First-principles data

LaPd (Cmcm) by RPBE (remark: not checked against measurements) → ballistic conductance per area (across the (001) plane) 0.691 ×10¹⁵ S/m², ballistic conductance per area (across the (100) plane) 0.518 ×10¹⁵ S/m², ballistic conductance per area (across the (010) plane) 0.473 ×10¹⁵ S/m², ballistic conductance per area (across the (110) plane) 0.532 ×10¹⁵ S/m², ballistic conductance per area (across the (101) plane) 0.640 ×10¹⁵ S/m², ballistic conductance per area (across the (011) plane) 0.657 ×10¹⁵ S/m²